Computed values

hexagonal CaMgN2 [#194] | HSE06 | calculated bandgap 1.37 eV